r²SCAN ΔSCF predicts that an In atom (neighbours O at 2.10, 2.19, 2.21 and 2.28 Å; H at 1.81 Å; nearest metal In at 3.02 Å; 1.81 Å from the defect) at an O vacancy holding two H (charge 0; as two H on metals; the missing O was bonded to 4 In; nearest metals In at 2.1 Å, In at 2.3 Å, In at 2.4 Å, In at 2.8 Å and Zn at 3.7 Å) in In-Zn-O in the amorphous phase (In:Zn at. ratio 2:1) (remark: not checked against measurements; a learned potential made the glass) has a XPS chemical shift ΔE_b of the In 3d level relative to its mean in the defect-free film of 0.22 eV.